Computed values

Compound & Symmetry & Functional & Remark & Energy relative to the I-4 order [meV/atom] \\
\hline
Li2ZnGeS4 & Aem2 & TPSSh & doubtful: it includes the strain energy of another functional's geometry & 8.629 \\
Li2InBS4 & Aem2 & r2SCAN0 & doubtful: it includes the strain energy of another functional's geometry & 39.50 \\